Simulation summary

Crystal  System  Theory  Remark  Result
OH-terminated m-HfO$_2$(-111) (terminal OH: 2.3 nm⁻², bridging OH: 2.3 nm⁻²)  surface O atom (bonded to 3 Hf, and to V of the adsorbate; 1.4 Å below the adsorbate-free surface's top heavy atom) beside the adsorbed product of the step O-H* + VO(OiPr)3 → O-VO(OiPr)2* + iPrOH, 0.76 nm⁻² coverage  PBEsol ΔSCF on r2SCAN+rVV10 geometries  its lab check passed, but had no case like this; the product may have lower forms  O 1s core-level binding energy (CLBE, from the surface's pre-adsorption vacuum level, aligned to one measured peak) 535.06 eV; O 1s CLS relative to the substrate component -0.29 eV
hydroxyl-covered (0001) face of alpha-Al$_2$O$_3$ bearing 15.3 bridged OH groups per square nanometre  surface O atom (bonded to 2 Al, and to Al of the adsorbate; level with the adsorbate-free surface's top heavy atom) beside the adsorbed product of the step O-H* + AlBr3 → O-AlBr2* + HBr, 0.73 nm⁻² coverage  r2SCAN ΔSCF on r2SCAN+rVV10 geometries  its lab check passed, but had no case like this; the product may have lower forms  O 1s core-level binding energy (CLBE, from the surface's pre-adsorption vacuum level, aligned to one measured peak) 534.12 eV; O 1s CLS relative to the substrate component -0.12 eV; O 1s XPS shift due to initial-state effects, measured from the substrate's own peak -0.46 eV; final-state contribution to the O 1s core-level shift relative to the substrate peak 0.34 eV
hydroxylated wurtzite ZnO(0001) with a bridging OH density of 5.6 × 10¹⁴ cm⁻²  surface O atom (bonded to H and Zn, and to Hf of the adsorbate; donating an H bond to O; 0.5 Å above the adsorbate-free surface's top heavy atom; one of 2 alike) beside intact adsorbed Hf(NMe2)4, 0.92 nm⁻² coverage  PBEsol ΔSCF on r2SCAN+rVV10 geometries  its lab check passed, but had no case like this; the slab has an unscreened polarization field; the slab's own field lowers the top's lines by roughly 0.2 eV against the substrate's; a bond of the surface opens  O 1s core-level binding energy (CLBE, from the surface's pre-adsorption vacuum level, aligned to one measured peak) 534.06 eV; O 1s CLS relative to the substrate component 0.54 eV
hydroxylated α-cristobalite SiO$_2$(101) (single silanols, 4.9 OH/nm²)  O atom (in a molecule with no bond to the surface; bonded to B and C; accepting an H bond from O; one of 3 alike) of intact adsorbed B(OMe)3, 0.61 nm⁻² coverage  HSE06 ΔSCF on r2SCAN+rVV10 geometries  its lab check passed, but had no case like this  O 1s core-level binding energy (CLBE, from the surface's pre-adsorption vacuum level, aligned to one measured peak) 539.04 eV; O 1s CLS relative to the substrate component 1.09 eV
pristine aluminum (111) substrate  O atom (bonded to 3 Al of the surface) of reacted RuO4 (split into O3Ru (on Al) and O (on Al)), 0.91 nm⁻² coverage  RPBE ΔSCF on r2SCAN+rVV10 geometries  its lab check passed, but had no case like this; other products may be lower  binding energy of the O 1s photoemission line (zero at the Fermi level, calibrated using one measured line) 531.02 eV
hydroxylated bixbyite In2O3(111), with 3.4 bridging OH per nm²  surface O atom (bonded to H and 3 In; donating an H bond to F; 0.9 Å below the adsorbate-free surface's top heavy atom) beside reacted HF (split into F (on In) and H (on O)), coverage 0.56 per nm²  PBEsol ΔSCF on r2SCAN+rVV10 geometries  its lab check passed, but had no case like this; other products may be lower  O 1s core-level binding energy (CLBE, from the surface's pre-adsorption vacuum level, aligned to one measured peak) 536.14 eV; O 1s CLS relative to the substrate component 2.09 eV
ZrO$_2$(-111) (monoclinic, hydroxylated, bridging OH at 4.5 nm⁻²)  surface O atom (bonded to Zr, and to Ta of the adsorbate; accepting an H bond from O; 0.3 Å above the adsorbate-free surface's top heavy atom) beside the adsorbed product of the step O-H* + Ta(NtBu)(NEt2)3 → O-Ta(NtBu)(NEt2)2* + HNEt2, 0.75 nm⁻² coverage  HSE06 ΔSCF on r2SCAN+rVV10 geometries  its lab check passed, but had no case like this; the product may have lower forms  O 1s core-level binding energy (CLBE, from the surface's pre-adsorption vacuum level, aligned to one measured peak) 534.43 eV; O 1s CLS relative to the substrate component -0.20 eV
pristine molybdenum (110) substrate  O atom (bonded to C and Hf, and to Mo of the surface) of intact adsorbed Hf(MeCp)2Me(OMe), 0.65 nm⁻² coverage  r2SCAN ΔSCF on r2SCAN+rVV10 geometries  its lab check passed, but had no case like this; partly dissociated, with a bond stretched by over 18%; at best metastable, as a reacted form is lower  binding energy of the O 1s photoemission line (zero at the Fermi level, calibrated using one measured line) 532.14 eV
pristine (0001) facet of β-phase Si$_3$N$_4$  O atom (in C3H7O; bonded to C, and to Si of the surface) of reacted AlMe2(OiPr) (split into Al (on N), 2 × CH3 (on Si) and C3H7O (on Si)), 0.67 nm⁻² coverage  r2SCAN ΔSCF on r2SCAN+rVV10 geometries  its lab check passed, but had no case like this; the surface is metastable, as it has a lower form; other products may be lower  O 1s core-level binding energy (CLBE, from the surface's pre-adsorption vacuum level, aligned to one measured peak) 537.44 eV
anatase TiO$_2$(001) hydroxylated to 4.7 terminal OH groups/nm²  surface O atom (bonded to 2 Ti, and to Hf of the adsorbate; 1.4 Å below the adsorbate-free surface's top heavy atom; one of 2 alike) beside intact adsorbed HfF4, 0.78 nm⁻² coverage  r2SCAN ΔSCF on r2SCAN+rVV10 geometries  its lab check passed, but had no case like this; the real surface's full reconstruction is left out  O 1s core-level binding energy (CLBE, from the surface's pre-adsorption vacuum level, aligned to one measured peak) 535.50 eV; O 1s CLS relative to the substrate component -0.15 eV; O 1s XPS shift due to initial-state effects, measured from the substrate's own peak -0.51 eV; final-state contribution to the O 1s core-level shift relative to the substrate peak 0.36 eV
clean cubic TaN(100) in a distorted geometry  O atom (bonded to C and Ti, and to Ta of the surface; one of 4 alike) of intact adsorbed Ti(OiPr)4, 0.65 nm⁻² coverage  r2SCAN ΔSCF on r2SCAN+rVV10 geometries  its lab check passed, but had no case like this; the thin slab distorts; the surface is metastable, as it has a lower form; the slab is probably too thin, so it may be 0.4 eV off; the hole is probably overscreened in this small cell  binding energy of the O 1s photoemission line (zero at the Fermi level, calibrated using one measured line) 532.16 eV
O(2×1)/W(110) with threefold-hollow adsorption at θ_O = 0.5  O atom (bonded to 3 W of the surface; one of 2 alike) of reacted RuO4 (split into O2Ru (on W) and 2 × O (on W)), 0.88 nm⁻² coverage  PBEsol ΔSCF on r2SCAN+rVV10 geometries  its lab check passed, but had no case like this; other products may be lower  binding energy of the O 1s photoemission line (zero at the Fermi level, calibrated using one measured line) 530.48 eV